Simulation summary

Al3GaN2PSb in Amm2 was studied in PET-OMat-S (machine-learned potential), where its alloy formation enthalpy from the Amm2 parent compounds Ga4N2PSb and Al4N2PSb equals 0.540 meV per atom.
AlGa3N2PSb in Imm2 was studied in HSE06 (remark: doubtful: it includes the strain energy of another functional's geometry), where its alloy formation enthalpy from the Amm2 parent compounds Ga4N2PSb and Al4N2PSb equals 3.577 meV per atom.